Task: estimate the r2SCAN+rVV10 result for the reaction Co* + 4 PF3(g) → Co(PF3)4(g) at the added Co atom (originally bonded to 3 Co) on adatom on Co(0001) (A = 1.31 nm² per surface cell) (remark: not checked against measurements; a structure isn't fully relaxed).
Answer: overall reaction energy per atom removed -2.75 eV